r2SCAN with HSE06 band edges run on monoclinic Sr₂P₂S₆ in P2₁/c, #14, Br dopant on a S site, crystallographic site 4e, x/a = 0.36, y/b = 0.5, z/c = 0.26 finished: (1+/0) defect level above the top of the valence band = 2.13 eV, donor ionization energy (1+/0) = 2.14 eV, acceptor ionization energy (0/1−) = 2.22 eV, (0/1−) defect level below the bottom of the conduction band = 2.05 eV
HSE run on Sr3As4 in Fdd2, Sn on As's site, site 16b at 0.09 0.5 0.0 finished: (1+/0) defect level above the top of the valence band = 0.07 eV, donor ionization energy (1+/0) = 1.07 eV, acceptor ionization energy (0/1−) = 0.60 eV, (0/1−) defect level below the bottom of the conduction band = 0.54 eV
r2SCAN with HSE06 band edges run on orthorhombic zinc monoarsenide, Si dopant on an As site finished: acceptor ionization energy (0/1−) = 0.01 eV, (0/1−) defect level below the bottom of the conduction band = 0.90 eV
HSE run on orthorhombic InSbS₃ in Pnma, #62, Te dopant on a Sb site (remark: further charges may be stable) finished: (1+/1−) defect level above the top of the valence band = 1.48 eV, (1+/1−) defect level below the bottom of the conduction band = 0.67 eV
r2SCAN with HSE06 band edges run on orthorhombic strontium tellurate in Pbcn, #60, Cl dopant on an O site, 8d site (0.21, 0.33, 0.13) (remark: further charges may be stable) finished: (1+/1−) defect level above the top of the valence band = 2.81 eV, (1+/1−) defect level below the bottom of the conduction band = 1.51 eV
r2SCAN with HSE06 band edges run on gamma-Ta₂Ba₄O₉ in P6₃/m, #176, interstitial H atom finished: (1+/1−) defect level above the top of the valence band = 3.44 eV, (1+/1−) defect level below the bottom of the conduction band = 2.15 eV
HSE run on Cd2Sn2SbP3 in C2, Cd vacancy (remark: further charges may be stable) finished: (0/2−) defect level above the top of the valence band = 0.58 eV, (0/2−) defect level below the bottom of the conduction band = 0.22 eV
HSE run on monoclinic Ho₂Si₄CN₆ in P2₁/c, #14, Si vacancy, crystallographic site 4e, x/a = 0.18, y/b = 0.23, z/c = 0.66 (remark: 4f levels left out) finished: (4+/2+) defect level above the top of the valence band = 0.64 eV, (4+/2+) defect level below the bottom of the conduction band = 3.78 eV, (2+/3−) defect level above the top of the valence band = 2.37 eV, (2+/3−) defect level below the bottom of the conduction band = 2.05 eV, (3−/4−) defect level above the top of the valence band = 2.40 eV, (3−/4−) defect level below the bottom of the conduction band = 2.03 eV
HSE run on trigonal Pt₂Ba₅O₉ in P321, #150, Y dopant on a Ba site, 2d site at (1/3, 2/3, 0.25) (remark: further charges may be stable) finished: (1+/1−) defect level above the top of the valence band = 2.28 eV, (1+/1−) defect level below the bottom of the conduction band = 1.39 eV
HSE run on Mg2V2O7 in P-1, Mg on V's site, site 2i at 0.36 0.29 0.86 finished: (1+/0) defect level above the top of the valence band = 1.69 eV, donor ionization energy (1+/0) = 2.77 eV, acceptor ionization energy (0/1−) = 2.40 eV, (0/1−) defect level below the bottom of the conduction band = 2.06 eV, (1−/2−) defect level above the top of the valence band = 2.71 eV, (1−/2−) defect level below the bottom of the conduction band = 1.76 eV
r2SCAN with HSE06 band edges run on Ca2V2O7 in C2/m, V on Ca's site finished: (2+/1+) defect level above the top of the valence band = 2.31 eV, (2+/1+) defect level below the bottom of the conduction band = 2.47 eV, (1+/0) defect level above the top of the valence band = 3.41 eV, donor ionization energy (1+/0) = 1.36 eV
DD-RSH-CAM run on calcite-type ScBO3 in R-3c, interstitial O finished: (1+/0) defect level above the top of the valence band = 1.88 eV, donor ionization energy (1+/0) = 6.50 eV, (0/2−) defect level above the top of the valence band = 4.04 eV, (0/2−) defect level below the bottom of the conduction band = 4.34 eV
r²SCAN run on α-Al2O3 in R-3c, Ti on Al's site finished: (1+/0) defect level above the top of the valence band = 3.61 eV, acceptor ionization energy (0/1−) = 5.53 eV
r2SCAN with HSE06 band edges run on tetragonal SnZn₂SiP₄ in I4̄, #82, Al dopant on a Zn site, 2a site at (0, 0, 0) finished: (1+/0) defect level above the top of the valence band = 1.91 eV, donor ionization energy (1+/0) = 0.04 eV
HSE run on orthorhombic Ba₂AsSe₃Br in Pnma, #62, Se-on-Br antisite (remark: further charges may be stable) finished: acceptor ionization energy (0/1−) = 0.30 eV, (0/1−) defect level below the bottom of the conduction band = 2.29 eV
r2SCAN with HSE06 band edges run on tetragonal Ga₂ZnSiAs₄ in I4̄2m, #121, Al dopant on a Zn site finished: (1+/0) defect level above the top of the valence band = 1.67 eV, donor ionization energy (1+/0) = 0.01 eV